Computed values

crystal  space group  functional  formation energy from the elements [eV atom⁻¹]
Au2ZnGeS4  I-42m  MACE-MPA-0 (machine-learned potential)  -0.2
CaCuZnAl  R3m  DFT-LDA  -0.3